Computed values

Within HSE06+D3(BJ), C34H28N4 (C2/m) (at 3 GPa) is found to have a calculated band gap of 1.63 eV.
Within r2SCAN meta-GGA, Cr4Zn2CAs (P-3m1) (remark: doubtful) is found to have a calculated band gap of 0.00 eV.
RbAlP (C2/m, no. 12) (under uniaxial strain of +0.8% in the [010] direction) was studied in TASK, where its calculated band gap equals 1.46 eV.
Pb2Mg2SSe3 (P4mm) was studied in ωB97X, where its calculated band gap equals 5.20 eV.